At the GGA-PBEsol level, Ti$_{2}$MoHfO$_{8}$ in C2/m, no. 12 shows an average volume per atom of 11.1 Å3/atom.
According to GFN1-xTB (tight binding), ordered Sn$_{0.4}$Ge$_{0.3}$Si$_{0.3}$ in R3m, no. 160 (remark: without LO-TO splitting) has a top zone-centre optical mode of 364 cm^-1.
At the GGA-PBEsol level, AlGaInSb$_{3}$ in P1, no. 1 (P1 ordering, 56% unlike pairs) shows an average volume per atom of 30.7 Å3/atom.
At the GGA-PBE level, ordered Si$_{2.5}$Ge$_{0.5}$P$_{4}$ in Pm, no. 6 shows an average volume per atom of 20.7 Å3/atom.
At the Stillinger-Weber (force field) level, HgCd$_{2}$S$_{3}$ in I$\bar{4}$m2, no. 119 ((001) in-plane biaxial strain of +2%) shows a min. optical phonon freq. at Γ (imag. as negative) of 81.16 cm^-1.
According to LDA, Tl2InGaSe4 in I-42m has an average volume per atom of 25.5 Å3/atom.
At the revPBE+D3(BJ) level, anti-CdCl2-type caesium oxide in R$\bar{3}$m, no. 166 ((0001) in-plane biaxial strain of -0.75%) shows a conduction-band effective mass of 0.36 m0.
At the GGA-PBE level, δ3-molybdenum mononitride (+2% axial strain along [0001] at fixed cross-section) shows a near-Fermi-level density of states (DOS, window half-width ≈ 0.4 eV) of 0.431 states/eV per atom and a uniaxial stress σ (positive in tension) of 13.79 GPa.